Computed values

crystal, space group, system, functional, calculated smallest direct gap [eV]
HfSn3O8, Pm, -, mBJ, 4.300
zincblende BeS, F-43m, "+1.5% uniaxial strain along [001], other dimensions held", GW (G₀W₀@PBE), 7.079